First-principles data

r2SCAN on r2SCAN+rVV10 geometries gives an unsupported 6-cation-layer Hf₀.₅Zr₀.₅O₂ (101) slab cleaved from the tetragonal P42/nmc phase (indexed on a 3.6 × 3.6 × 5.2 Å cell, Hf and Zr in alternate planes, 1×2 cell, bare, doped with 2 La for Hf and 1 O vacancy per 90 Å² cell, dopants in the second cation layer at the face with the lower vacuum level before doping) (remark: not checked against measurements) a ΔE_sol(La) (hex. La₂O₃ in, monoclinic HfO₂ out) of -0.476 eV per La and a change with doping in E_vac(high) − E_vac(low), with high and low denoting the faces as ranked before doping of 0.85 eV.
ωB97M-V/C-PCM//B3LYP-D4 predicts that the aqueous cleavage of the Hf-O bond of Hf(OH)₃-OTi(OH)₃ (a cluster model of doped or mixed HfO₂) by HCl (3 further explicit waters, etchant at 1 mol/L, its parts already together, an alternative to the lowest path found, a path on which the metal first binds the new group) (remark: this method missed its lab check; the metal has fewer neighbors than in many solids, so may react far more easily than its film; the metal may hold too few waters; ωB97M-V's barriers on metals are below measured ones; forms with a further bridge, which can be much lower, were left out) has an effective activation Gibbs energy at 25 °C (maximum rise above the lowest preceding minimum, reactants included) of 63.6 kJ mol⁻¹.
RPBE//r2SCAN+rVV10 gives the reaction GeH3Cl(g) → GeH3* + Cl* (dissociative adsorption; the two halves go to facing atoms of two dimer rows) at whichever two nearby dimer atoms give the lowest path (bare Si and bare Si) on clean (001) surface of silicon with 2×1 periodicity (2.36 nm² cell) (remark: not checked against measurements) a precursor-state adsorption energy before reaction (negative = bound) of 0.08 eV.
HSE06 ΔSCF on r2SCAN+rVV10 geometries predicts that a C atom (in C4H11NSi; bonded to 2 H and Si, and to Si of the surface) of reacted SiMe3(NMe2) (split into C4H11NSi (on N and Si), H (on N) and CH3 (on Si)) on clean (0001) surface of β-Si₃N₄ (coverage 0.67 per nm²) (remark: not checked against measurements; the surface is metastable, as it has a lower form; other products may be lower) has a shift in carbon 1s binding energy from its value for C bonded to 3 H and one Si in N,N-dimethyltrimethylsilylamine vapour of -0.08 eV.
HSE06 hybrid DFT predicts that interstitial O near the interfaces of HfO₂ on an interfacial SiO₂ layer on Si(001) (0.9 Å into the amorphous HfO2 from interface 2, the first interface of SiO2 with HfO2, bonded to 1 Hf + 1 O + 1 Si at charge 0, bonded to 1 Hf + 2 Si at charge -2, Fermi level at the VBM of Si, against O2 molecules) (remark: one site in one model; includes a wider rearrangement of the stack; the defect moves or rebonds away from this site; not converged with the cell's size; its depth differs with its charge; not checked against measurements) has a formation energy, charge state -2 of -1.01 eV.
HSE06 on r2SCAN+rVV10 geometries predicts that wurtzite ZnO with Na on 16.7% of the cation sites and B on 16.7% of the cation sites (stress-free, one quasi-random Zn32Na8B8O48 cell, lowest unconstrained path found for polarization reversal in 48 formula units) has a calculated band gap (at the transition state) of 2.83 eV.
r2SCAN+rVV10 predicts that the band of the symmetric C-H stretch of CH3 bonded to O (one mode per cell) at the reacting site before the step OMe* + H* → MeOH (earlier: MeOH dissociates at a bond to H) on clean (110) surface of molybdenum (1.1 nm² cell) has a d_avg of the bonds involved in the stretching mode of 1.093 Å and a longitudinal Cartesian force constant between the bonded atoms of 30.0 eV/Å².
r2SCAN+rVV10//rev-vdW-DF2 gives the process Hf(NH₃)I₄(a) → Hf(NH₂)(HI)I₃(a) at the Hf/N-terminated HfN(100) surface (remark: the same calculation in rev-vdW-DF2 missed its lab check) an activation barrier relative to the adsorbed reactant of 1.67 eV.
HSE06 hybrid DFT predicts that Sr on Ga's site in β-Ga2O3 (space group C2/m) (charge 0, spin 1/2, on the Ga site with 6 O at a mean 2.00 Å, about C1 symmetry, nucleus: Sr with 7 O at 2.25 to 2.95 Å, part of the defect, 2.39 Å from the atom with the most spin) (remark: a lower, rearranged state exists; the isotropic part lacks core polarization) has a ⁸⁷Sr hyperfine principal value A1 (ordered by increasing magnitude) of -0.05 MHz, a ⁸⁷Sr principal hyperfine coupling constant of intermediate magnitude of -0.16 MHz and a ⁸⁷Sr hyperfine principal component Azz (largest in magnitude) of -14.6 MHz.
DLPNO-CCSD(T)/CBS//B3LYP-D4 plus ωB97M-V/SMD solvation predicts that HF-induced cleavage of the Si-C bond of Si(OH)₃-CH₂F in water (cluster model of an as-deposited or plasma-treated low-k film) (3 further explicit waters, etchant at 1 mol/L, associative path) (remark: this method missed its lab check) has a complexation free energy at 25 °C (reactant complex minus separated reactants) of 20.5 kJ mol⁻¹, a first transition-state free energy with respect to infinitely separated reactants (silicon–fluorine bond formation and hydrogen transfer, 25 °C) of 61.0 kJ mol⁻¹, a free energy of the adduct intermediate relative to the isolated reactants at 25 °C of 34.3 kJ mol⁻¹, a ΔG‡(TS2) with respect to the separated reactants for Si–C scission with H transfer at 25 °C of 156.0 kJ mol⁻¹ and a free energy of the product complex with respect to the isolated reactants at 25 °C of -118.5 kJ mol⁻¹.
LC-ωPBE-D3(BJ)/SMD//B3LYP-D4 predicts that the aqueous cleavage of the Si-O bond of Si(OH)-O at a bridgehead of the cage Si(OSiH2O)3SiH (a cluster model of SiO2) by water (helped by H3PO4) (3 further explicit waters, etchant at 1 mol/L, an alternative to the lowest path found, associative path) (remark: this method missed its lab check) has an effective activation Gibbs energy at 25 °C (maximum rise above the lowest preceding minimum, reactants included) of 82.1 kJ mol⁻¹.
r2SCAN ΔSCF on HSE06 geometries predicts that a Si atom (bonded to 4 N at 1.72 to 1.82 Å; 3.0 Å from the defect's centre; 4.1 Å into the amorphous Si3N4 from the interface at the Ga face (0001) of GaN) at an N vacancy (charge +3; 5.1 Å into the amorphous Si3N4 from the interface at the Ga face (0001) of GaN) in a stack of Si₃N₄/GaN (polar faces) (remark: atoms' shifts narrowly missed their lab check; one small model of the interface; includes a wider rearrangement of the stack; a lower structure may be missing; the frozen core made Si's shifts 12% too large in test molecules) has a Si 2p chemical shift from the average binding energy in the bulk-like region of the amorphous Si₃N₄ in the absence of the defect of 1.29 eV.
r2SCAN meta-GGA gives an O atom (bonded to 2 Ga and 1 Zn; 3.00 Å from the defect) at an O vacancy with one H 2.1 Å away (charge -1; as H on metal; the missing O was bonded to 3 Ga; the metals nearest to the vacant site are Ga at 1.5 Å, Ga at 1.7 Å, Ga at 2.5 Å, Ga at 3.5 Å and Zn at 3.5 Å) in non-crystalline Ga-Zn oxide of metal composition Ga:Zn = 5:1 (remark: not checked against measurements; a learned potential made the glass; metals trap two of the electrons; without the cell's charged background, about 0.2 eV higher per unit of positive charge; with the core hole its sign may differ) an initial-state oxygen 1s core-electron binding energy minus its mean value in the film without defects of -0.36 eV and an initial-state O 1s core-level shift (CLS) from the same atom's binding energy in the pristine structure of -0.42 eV.
r2SCAN meta-GGA predicts that the [12̄10] symmetric tilt grain boundary with (101̄1) boundary plane in hcp Ru (pulled along its normal at 0 K with the lateral lattice held, 28-site bicrystal 2.7 Å across at its narrowest with boundaries 14 Å apart, 450 eV cutoff) (remark: not checked against measurements; usually a few % past an instability) has a highest normal stress reached in ideal tensile deformation of 40.4 GPa.
r2SCAN+rVV10 predicts that the reaction GaMe3 → GaMe2* + Me* (dissociative adsorption) on m-HfO₂(1̄11) surface, adsorbate-free (1.31 nm² cell) (remark: the saddle may be that of another motion; so low a frequency is only rough) has a lower bound on the magnitude of the TS imaginary frequency of 40 1/cm.
r2SCAN on HSE06 geometries predicts that a N–vacancy defect pair (N_O–V_O) in theta-Al₂O₃ (space group C2/m, No. 12) (charge 0, spin 1/2, on the O site with 3 Al at a mean 1.83 Å and the O site with 4 Al at a mean 1.93 Å, about Cs symmetry, nucleus: N with 4 Al at 1.83 to 1.92 Å, part of the defect, 4.12 Å from the atom with the most spin) (remark: this charge is never the stable one; in a test radical the isotropic part was over 25% off the all-electron value) has a ¹⁴N isotropic hyperfine coupling constant of 11.9 MHz and a dipolar hyperfine coupling T of ¹⁴N (A∥ = A_iso + 2T) of 2.29 MHz.
RPBE//rev-vdW-DF2 gives the reaction MoOCl3* → MoCl3* + O* on Si-terminated Mo5Si3(110) (remark: a bond is so stretched that an adsorbate may be little more than its pieces; the barrier may be far too high, as the path may not begin at the reactant's lowest pose) an activation barrier relative to the adsorbed reactant of 0.71 eV.
binary-encounter-Bethe (BEB) theory on G0W0 levels//ωB97X-D3(BJ) predicts that gaseous Y(EtCp) (name: (ethylcyclopentadienyl)yttrium) (remark: not checked against measurements; a ground state's spin is unsure) has a Maxwellian-averaged ionization rate coefficient at an electron temperature of 2 eV of 5.9e-15 m³/s, a Maxwellian-averaged ionization rate coefficient at an electron temperature of 3 eV of 2.1e-14 m³/s, a Maxwellian-averaged ionization rate coefficient at an electron temperature of 5 eV of 7.2e-14 m³/s and a Maxwellian-averaged ionization rate coefficient at an electron temperature of 10 eV of 2.4e-13 m³/s.
optB86b-vdW gives an antiparallel bilayer of GaSe-type InS in AbbA AccA stacking (sites lettered from the bottom, anions in capitals) (remark: not checked against measurements) a relative stacking energy (reference: AbbA BaaB) of 86.36 meV per unit cell and a d_int (distance between the layers' facing atomic planes) of 3.661 Å.
rev-vdW-DF2//r2SCAN+rVV10 predicts that the reaction Zn(PMe3)2* + 2 F* → Zn vacancy + ZnF2(PMe3)2(g) at a top Zn atom (originally bonded to 5 F) on ZnF2(110) (1.65 nm² cell) (remark: not checked against measurements; a state may be metastable) has an etch product desorption energy of 3.17 eV.
HSE06 hybrid DFT predicts that an O vacancy with added 2 F near the interface of orthorhombic HfO2(100) on amorphous SiO2 (0.7 Å into the orthorhombic HfO2 from interface 1) (remark: one site in one model; includes a wider rearrangement of the stack; this method missed its lab check) has a position of the +1/0 level above the valence-band top of orthorhombic HfO₂ of 1.75 eV and a position of the 0/-2 level above the valence-band top of orthorhombic HfO₂ of 6.00 eV.
transition-state theory with Eckart tunneling on ωB97M-V//ωB97X-D3(BJ) gives the gas-phase protolysis MoI4 + H2O2 → Mo(OOH)I3 + HI (remark: this method missed its lab check on rates) a log10 k at 100 °C (high-pressure limit, k in cm³ molecule⁻¹ s⁻¹) of -17.8, a log10 k at 200 °C (high-pressure limit, k in cm³ molecule⁻¹ s⁻¹) of -17.0, a log10 k at 300 °C (high-pressure limit, k in cm³ molecule⁻¹ s⁻¹) of -16.4 and a log10 k at 400 °C (high-pressure limit, k in cm³ molecule⁻¹ s⁻¹) of -16.0.
r2SCAN meta-GGA predicts that an O atom (bonded to 1 In, 1 Ga and 2 Zn; 3.01 Å from the defect) at interstitial H (charge +1; as a hydroxyl; nearest metals Zn at 2.6 Å, In at 2.6 Å, In at 2.7 Å, Zn at 2.9 Å and Ga at 3.2 Å) in amorphous InGaZnO₄ cooled from the melt at 270 K/ps (remark: such values missed their lab check; a learned potential made the glass; includes a lasting rearrangement of the glass) has a C_Q (e²qQ/h) of ¹⁷O of -3.37 MHz and a η (EFG) of 0.65.
PBEsol ΔSCF on r2SCAN+rVV10 geometries predicts that an Al atom (in C2H6Al; bonded to 2 C, and to 2 O of the surface) of the adsorbed product of the step O-H* + AlMe3 → O-AlMe2* + CH4 on GaAs (110) face with all top gallium sites singly occupied by OH and all top arsenic sites singly occupied by hydrogen (coverage 0.74 per nm²) (remark: not checked against measurements; the surface is metastable, as it has a lower form; the product may have lower forms) has an Al 2p3/2 BE shift from Al bound to 3 C in gas-phase TMA of -2.27 eV.